* orthorhombic F$_{4}$HN (Cmc2$_{1}$): r2SCAN+D3 formation energy from the elements -0.9 eV per atom